Computed values

[r2SCAN] Ba3SiO2 in P-42m: net magnetic moment = 0.00 μB/atom
[PBE] CoRuF6 in P312: net magnetic moment = 0.62 μB/atom
[r2SCAN] Ba3La2Al2O7(O2)2 in I4mm: volume = 14.2 Å³/atom
[PBE] La2Co2I in P63/mmc: volume = 25.6 Å³/atom
[r2SCAN+U] MnFeGeO4 in Cmc2_1: formation energy = -1.84 eV/atom
[r2SCAN+rVV10] PdICl in P-1: net magnetic moment = 0.00 μB/atom
[PBE] LaCo6 in C2/m: density = 7.55 g/cm³, energy above competing phases = 126 meV/atom, cohesive energy = 4.83 eV/atom, states at Fermi level = 0.76 per eV per atom
[r2SCAN+rVV10] BeSc2CS2 in R3m: formation energy = -1.34 eV/atom